Calculated properties

When a near-interface H_i at the GaN(0001)/Al₂SiO₅ interface (2.3 Å into the amorphous Al2SiO5 from interface 2, the N face, (000-1), of GaN against Al2SiO5, bonded to 2 O at charge +1, bonded to 1 Al at charge -1, Fermi level at the VBM of GaN, against H2 molecules) is calculated with HISS (remark: one site in one model; the H stays a proton, with its electrons on the stack's own atoms; not checked against measurements), the defect formation energy E_f for q = 0 is 2.19 eV.
When Heᵢ migration in CoSi₂ in Fm-3m (on the way He takes a site of Co and pushes that atom out) is calculated with r2SCAN+rVV10 on rescaled r2SCAN geometries (remark: not checked against measurements), the migration barrier for 3D diffusion without ZPE correction is 2.48 eV and the Em for 3D diffusion (incl. r2SCAN ZPE) is 2.47 eV.
When polar orthorhombic (Pca21) ZrO2 with V on 6.25% of the cation sites and N on 3.12% of the anion sites (stress-free, one quasi-random Zr30V2O62N2 cell, single domain, axis 1 the long one and 3 along the polarization as counted from fluorite) is calculated with DFT-LDA (remark: not checked against measurements), the elastic constant C44 is 76 GPa, the elastic constant C55 is 67 GPa and the elastic constant C66 is 115 GPa.
When the etch reaction 1/2 La2O3(s) + 3 HCl(g) + 2 pyridine(g) → LaCl3(py)2(g) + 1.5 H2O(g) (py = pyridine) of bulk solid La₂O₃ in P-3m1 is calculated with RPBE//r2SCAN+rVV10 (remark: only r2SCAN+rVV10 has a lab check's verdict), the total reaction energy per atom removed is -2.31 eV.
When a slab of hexagonal wurtzite Al₀.₈₆Sc₀.₁₄N(0001) in contact on both sides with the (0001) surface of short-circuited titanium electrodes (8 cation planes thick, ordered alloy with zigzag chains of the rarer cation, hcp Ti strained to fit the film, single domain) is calculated with spin-polarized r2SCAN+rVV10 on geometries relaxed without spin (remark: the same calculation in r2SCAN+rVV10 missed its lab check; an interface reacted; includes any change in the interface's bonding), the Φn(P away from electrode) − Φn(P toward electrode) is -1.13 eV.
We ran CCSD(T) with measured sublimation enthalpies on the reaction WCl₅(g) + 5/2 SiH₄(g) → W(s) + 5/2 SiCl₂(g) + 5 H₂(g), per W atom deposited and found that its heat of reaction at 298 K (ΔH) is -0.19 eV.
When P on N's site next to interstitial Be in wurtzite GaN in P63mc (charge +1, spin 1/2, about Cs symmetry, nucleus: Ga with 4 N at 1.93 to 2.02 Å, 3.74 Å from the atom with the most spin, mean of 2 alike) is calculated with PBEsol on HSE06 geometries (remark: this charge is never the stable one), the nuclear quadrupole coupling constant (NQCC) of gallium-69 is 24.3 MHz and the net unpaired spin inside the atomic Voronoi polyhedron is 0.011 electrons.
We ran HSE06 on r2SCAN geometries on an H atom (neighbours In at 2.09 Å (which has 5 O), In at 2.14 Å (5 O), In at 2.28 Å (5 O); nearest O at 2.62 and 2.63 Å) at an O vacancy holding two H (charge 0; as two H on metals; the missing O was bonded to 4 In; nearest metals In at 2.1 Å, In at 2.2 Å, In at 2.5 Å, In at 2.5 Å and Ga at 3.6 Å) in amorphous InGaZnO_x (In/Ga/Zn molar ratio 3/1/2) (remark: such values missed their lab check, which had only other elements; a learned potential made the glass) and found that its C_Q (e²qQ/h) of ²H is 0.025 MHz and its EFG asymmetry parameter η is 0.60.
When CH₃O* → HCHO* + H*, Al/Cu-terminated η2-CuAl(001), axes b < c < a is calculated with r2SCAN+rVV10//rev-vdW-DF2 (remark: not checked against measurements), the energy change of the surface reaction, each species adsorbed on its own is 0.46 eV.
When amorphous InGaZnO_x (In/Ga/Zn molar ratio 1/4/1) (defect-free, quenched sample 5) is calculated with r2SCAN ΔSCF (remark: such values missed their lab check; a learned potential made the glass), the shift in the average binding-energy separation (O 1s minus In 3d) with respect to crystalline In₂O₃ is 0.12 eV, the change in the average O 1s − Ga 2p binding energy difference relative to crystalline β-Ga₂O₃ is -0.25 eV and the shift in the average binding-energy separation (O 1s minus Zn 2p) with respect to crystalline ZnO is -0.21 eV.
When the N-decorated V_O near the interface of SiO₂ on the polar faces of 4H-polytype SiC (0.7 Å into the amorphous SiO2 from interface 2, the C face, (000-1), of 4H-SiC against SiO2) is calculated with HSE (remark: one site in one model), the spin-only total magnetic moment of the supercell, charge state +1 is 0.00 μ_B, the nearest-neighbor distance of the N atom, to C, charge state +1 is 1.316 Å and the IAO atomic charge of N for the defect in charge state +1 is -0.55 e.
When lanthanum incorporated on the boron sublattice in zincblende BP in F-43m (charge +1, 1 unpaired electron, La relaxed off the site, no free-carrier scattering, 1e20 defects/cm³, 300 K, relaxation-time approximation) is calculated with r2SCAN + T-matrix and Boltzmann transport (remark: this method missed its lab check on dopants that give free carriers; leaves out scattering by the defect's spin or reorientation; rough, as its electronic state depends on the k-points; rough, as an atom is too loosely held to be harmonic), the frequency below which phonons contribute 50% of κL is 5.8 THz and the mean free path below which phonons carry 50% of the heat is 70 nm.
We ran DD-PBE0 on HSE06 geometries on S on C's site next to a vacancy of Si in 4H-SiC in P63mc (4H polytype, charge 0, spin 1, on the hexagonal site of C and the hexagonal site of Si, about Cs symmetry) and found that its total spin-up minus spin-down population of the C atoms is 1.88 electrons, its total spin-up minus spin-down population of the S atoms is 0.02 electrons and its total spin-up minus spin-down population of the Si atoms is 0.10 electrons.
When cadmium incorporated on the titanium sublattice in TiSi in Pnma (rich limits set by the pure elements or spontaneous vacancies, ignoring other compounds) is calculated with PBEsol on r2SCAN geometries (remark: not checked against measurements), the dissolution energy of Cd from bulk Cd (Ti-rich) is 3.80 eV and the dissolution energy of Cd from bulk Cd (Si-rich) is 2.09 eV.
When anatase TiO₂:Cl (I41/amd) with Cl_O on 3.12% of O sites, 1.8×10²¹ cm⁻³ (periodic array of neutral dopants, at the undoped r2SCAN lattice, site symmetry m, no spin-orbit coupling) is calculated with TASK on r2SCAN geometries (remark: not checked against measurements), the band velocity renormalization v/v_undoped at the Fermi surface (corrected for Brillouin-zone folding) is 0.84, the fraction of spectral weight remaining in the unfolded band at the Fermi surface (FS) is 86 %, the Cl contribution to the band at the Fermi level is 0.2 % and the contribution of the replaced host atom to the band at the Fermi surface before doping is 0.1 %.
We ran PBEsol ΔSCF on r2SCAN+rVV10 geometries on a C atom (in CO; bonded to O, and to C and Si of the surface) of reacted CO (turned into C2H3O (with CH3 from the slab, on Si)) on amorphous SiO2 with 2.1 OSiMe3 and 2.1 OH per nm² (coverage 0.69 per nm²) (remark: not checked against measurements; one small patch, and a learned potential made the glass; the surface is metastable, as it has a lower form; other products may be lower; less sure, as electrons probably drifted into a level that the hole pulls down) and found that its C 1s binding energy shift relative to C bonded to O in gas-phase CO is -4.81 eV.
We ran r2SCAN+rVV10 on a shorted capacitor of wurtzite Ga0.67Sc0.33N (0001) between Ta(110) electrodes (8 cation planes thick, ordered alloy with zigzag chains of the rarer cation, bcc Ta strained to fit the film, single domain, planes counted from the interface that the polarization points away from) (remark: not checked against measurements; the electrode is strained by up to 6.4%; an interface reacted) and found that its out-of-plane polar displacement of cations relative to anions in cation layer 1 is 1.35 Å, its out-of-plane polar displacement of cations relative to anions in cation layer 2 is 0.57 Å, its out-of-plane polar displacement of cations relative to anions in cation layer 3 is 0.57 Å, its out-of-plane polar displacement of cations relative to anions in cation layer 4 is 0.58 Å, its out-of-plane polar displacement of cations relative to anions in cation layer 5 is 0.58 Å and its out-of-plane polar displacement of cations relative to anions in cation layer 6 is 0.60 Å.
We ran DD-r2SCAN on the fluorine–tin complex (F_O–Sn_Zn) in wurtzite ZnO in P6₃mc (in its lowest form at each charge) (remark: the pair may not be bound; its two charges lie on unlike sites or axes; not checked against measurements) and found that its transition level ε(3+/+) measured from the VBM is 1.86 eV, its dε(+3/+1)/dP, referenced to the VBM is -34 meV/GPa and its d(EC − ET)/dp, +3/+1 level is 50 meV/GPa.
We ran LAK on r2SCAN geometries on a Zn atom (bonded to 4 O at 1.91 to 1.98 Å) in amorphous gallium zinc oxide with an atomic Ga:Zn ratio of 1:1 (defect-free, quenched sample 8) (remark: such values missed their lab check; a learned potential made the glass) and found that its ⁶⁷Zn NQCC (C_Q) is 12.0 MHz.
We ran optB88-vdW//rev-vdW-DF2 on the reaction Rh(EtCp)(chd)* → Rh(EtCp)* + chd* on Rh(211) precovered with 7.9 NH per nm² (1.78 nm² cell, chd: 1,3-cyclohexadiene) (remark: the same calculation in rev-vdW-DF2 missed its lab check on clean surfaces' barriers; it binds differently on the clean surface) and found that its ΔΔE_TS (covered − clean, each vs. gas phase) is 3.27 eV.
We ran optB88-vdW on rev-vdW-DF2 geometries on an ordered monolayer of the phosphonic acid C11H23O3P (R-PO(OH)2 → RPO3H* + H*, R = undec-10-enyl, H* on a surface anion) on bare (101)-oriented anatase TiO₂ substrate (3.45 molecules per nm², 2 per cell) (remark: this kind of calculation missed its lab check; such changes were mostly too negative) and found that its work function shift ΔΦ on coating (vacuum-level step, excluding band bending) is -0.92 eV.
When a C atom (bonded to 2 O, and to O and Hf of the surface) of intact adsorbed CO2 on bare monoclinic-phase HfO₂ (001) substrate (coverage 0.95 per nm²) is calculated with HSE06 ΔSCF on r2SCAN+rVV10 geometries (remark: its lab check passed, but had no case like this; the surface is metastable, as it has a lower form; less sure, as electrons probably drifted into a level that the hole pulls down), the EB(C 1s) (adsorbate-free surface E_vac = 0, calibrated to one experimental line) is 296.18 eV.
When PtCl2(CO)2 adsorbed on Si-terminated PtSi(011) (axes b < a < c) precovered with 3.8 N(CH3)2 per nm² (1.58 nm² cell) is calculated with r2SCAN+rVV10//rev-vdW-DF2 (remark: the same calculation in rev-vdW-DF2 missed its lab check on clean surfaces; an adsorbed state may be short-lived; it may split as it lands), the adsorption energy ΔE_ads (exothermic negative) is -1.33 eV.
We ran DD-RSH-CAM on indium incorporated on the tin sublattice in rutile SnO₂ in P4₂/mnm (remark: the carriers may be the host's own; a charge may not be stable; the host's gap may be too wide; this method missed its lab check) and found that its transition level ε(+/0) measured from the VBM is 1.48 eV and its transition level ε(+/0) measured down from the CBM is 2.66 eV.